PBEsol run on AgAu5In4Sb4 in P-1, #2, +1.5% biaxial strain in the (100) plane, other dimensions held finished: average DOS within approximately ±0.4 eV of the Fermi level = 0.393 states/eV per atom, strain energy = 5.450 meV per atom, ⟨σ∥⟩ (tension positive) = 2.393 GPa
LDA run on MgTi2O4 in Cmcm finished: average DOS within approximately ±0.4 eV of the Fermi level = 0.418 states/eV per atom
PBEsol run on MgTi2Pt9 in P4/mmm finished: average DOS within approximately ±0.4 eV of the Fermi level = 0.488 states/eV per atom
LDA run on Zr3Bi2Sb in Cmcm, -3% uniaxial strain along [010] finished: average DOS within approximately ±0.4 eV of the Fermi level = 0.664 states/eV per atom
LDA run on Mg7CuO8 in P4/mmm, #123 finished: average DOS within approximately ±0.4 eV of the Fermi level = 0.089 states/eV per atom, spin polarization near the Fermi level = -50.61 %, largest single-site spin moment (m_max) = 0.476 Bohr magnetons
LDA run on Mn3Se4 in Fd-3m finished: average DOS within approximately ±0.4 eV of the Fermi level = 0.577 states/eV per atom, spin polarization near the Fermi level = 52.04 %, largest single-site spin moment (m_max) = 3.747 Bohr magnetons
GFN1-xTB (tight binding) run on γ-Ti3O5 finished: average DOS within approximately ±0.4 eV of the Fermi level = 1.382 states/eV per atom
PBEsol run on Ni8AuInSn2 in P3m1, #156, at 16 GPa finished: average DOS within approximately ±0.4 eV of the Fermi level = 0.744 states/eV per atom
TPSS run on La2CoIr3B4C2 in C222, #21 finished: average DOS within approximately ±0.4 eV of the Fermi level = 0.560 states/eV per atom
r²SCAN+rVV10 run on Zr4Ni5Ag3Sn4 in P-43m, #215 finished: average DOS within approximately ±0.4 eV of the Fermi level = 0.348 states/eV per atom
vdW-DF2 run on Zr5CrN6 in C2/m, #12 (remark: not the ground state) finished: average DOS within approximately ±0.4 eV of the Fermi level = 0.367 states/eV per atom, spin polarization near the Fermi level = -4.01 %, largest single-site spin moment (m_max) = 2.192 Bohr magnetons
r2SCAN run on Hf3TiC2S2 in P-3m1, #164, P-3m1 order with 5% unlike pairs finished: average DOS within approximately ±0.4 eV of the Fermi level = 0.222 states/eV per atom, ΔE relative to the P3m1 configuration = 0.653 meV per atom
MGGAC run on CaCu2O3 in Pmmn, #59, -0.5% biaxial strain in the (001) plane finished: average DOS within approximately ±0.4 eV of the Fermi level = 0.279 states/eV per atom
rVV10 run on Hf4Se7Te in P3m1, -4.5% biaxial strain in the (0001) plane finished: average DOS within approximately ±0.4 eV of the Fermi level = 0.206 states/eV per atom, strain energy = 41.92 meV per atom, ⟨σ∥⟩ (tension positive) = -6.045 GPa
r2SCAN run on Au6InGe in Fmmm, #69 finished: average DOS within approximately ±0.4 eV of the Fermi level = 0.306 states/eV per atom
BEEF-vdW run on Mg6RhPt5 in Cmmm, #65 finished: average DOS within approximately ±0.4 eV of the Fermi level = 0.275 states/eV per atom
BEEF-vdW run on ZrPtNi3Pd in Cc, #9 finished: average DOS within approximately ±0.4 eV of the Fermi level = 1.038 states/eV per atom
PBEsol+SOC run on Co6NiGe4 in P3m1, #156 finished: average DOS within approximately ±0.4 eV of the Fermi level = 1.066 states/eV per atom, largest single-site spin moment (m_max) = 1.013 Bohr magnetons, largest single-atom μ_orb (magnitude) = 0.080 Bohr magnetons
SOGGA11 run on MnPt7 in I4/mmm, #139, +2.25% uniaxial strain along [001] finished: average DOS within approximately ±0.4 eV of the Fermi level = 1.128 states/eV per atom, largest single-site spin moment (m_max) = 3.846 Bohr magnetons
PBEsol run on MgCd3Nb4Bi4 in Amm2, #38, on the lattice of MgCd3Hf4Bi4 (remark: doubtful) finished: average DOS within approximately ±0.4 eV of the Fermi level = 0.523 states/eV per atom
r²SCAN+D4 run on LiSe2 in Pa-3, #205 finished: average DOS within approximately ±0.4 eV of the Fermi level = 0.848 states/eV per atom
LDA run on Ni5Bi3In4 in P3m1 finished: average DOS within approximately ±0.4 eV of the Fermi level = 0.685 states/eV per atom
PBEsol run on Zr3WSe8 in R-3m finished: average DOS within approximately ±0.4 eV of the Fermi level = 0.445 states/eV per atom
PBEsol+SOC run on Pt2Ni3CuAl6 in Amm2, #38 finished: average DOS within approximately ±0.4 eV of the Fermi level = 0.339 states/eV per atom
BEEF-vdW run on Zr6B3N2 in C2/m finished: average DOS within approximately ±0.4 eV of the Fermi level = 0.443 states/eV per atom
HSE06 run on Gd3ZrO in P-4m2 finished: average DOS within approximately ±0.4 eV of the Fermi level = 0.612 states/eV per atom, largest single-site spin moment (m_max) = 7.149 Bohr magnetons
PBEsol run on NbCo6Si5 in Cmmm, #65, at 6 GPa finished: average DOS within approximately ±0.4 eV of the Fermi level = 0.721 states/eV per atom
BEEF-vdW run on InB5P3As3 in Cm, #8, +3% shear strain between [100] and [010] finished: average DOS within approximately ±0.4 eV of the Fermi level = 0.122 states/eV per atom, strain energy = 3.377 meV per atom, shear component of the stress tensor = 2.418 GPa
r2SCAN run on AuLi2 in I41/amd, #141 finished: average DOS within approximately ±0.4 eV of the Fermi level = 0.309 states/eV per atom, E − E(Immm) = 28.78 meV per atom
HSEsol run on Ru2VO6 in P42/mnm finished: average DOS within approximately ±0.4 eV of the Fermi level = 0.279 states/eV per atom
r²SCAN+SOC run on YZr3N4 in P63/mmc, #194 finished: average DOS within approximately ±0.4 eV of the Fermi level = 0.295 states/eV per atom
TASK run on Pd2AlSn in P21/c, #14, -2.4% uniaxial strain along [001] finished: average DOS within approximately ±0.4 eV of the Fermi level = 0.236 states/eV per atom